Calculated properties

## V3Rh7 (C2/m), (110) surface, 14.5 Å film
r²SCAN results
nearest-neighbor distance averaged over all atoms: 2.500 Å
film thickness measured between the outermost atomic centers: 13.62 Å
minimum distance between any two atoms: 2.345 Å

## Cl6 Cs1 La1 Mn1 (P312, No. 149), In-on-Mn substitution (In_Mn), 1 out of 6
HSE06 results
calculated widest DOS gap near the Fermi level EF: 2.071 eV
calculated gap between the highest occupied and lowest unoccupied levels: 1.128 eV
total magnetic moment per cell: 26 μB
largest on-site spin moment: 4.632 μB

## C2 Mn1 Y1 (P63/mmc, No. 194)
PET-OMat-S (machine-learned potential) results
remark: without LO-TO splitting
highest-frequency Γ mode without LO–TO splitting: 876 cm^-1

## As1 Co1 Ti1 (Pnma, No. 62)
PBEsol results
remark: without LO-TO splitting
highest-frequency Γ mode without LO–TO splitting: 332 cm^-1

## Al2 Bi1 Sb1 (I-42d, No. 122), (110) surface, 17.7 Å thick film
sX-LDA results
calculated Eg (direct): 1.110 eV

## Al1 Hf1 N1 Ti2 (Cmcm, No. 63), (110) surface, 8.9 Å thick film
PBEsol results
density of states within about 0.2 eV of the Fermi energy: 0.942 states/eV per atom

## Al2 Ge1 Se1 (I-42d, No. 122), (110) surface, 10.1 Å thick film
LDA results
electron affinity: 4.64 eV

## SnGe4C (I-4m2)
rMS-RPBEl results
density of states within about 0.2 eV of the Fermi energy: 0.194 states/eV per atom